rhombohedral KPa2ScP4 (0001) (R-3m)
functional: r²SCAN
E_vac − E_F: 1.5 eV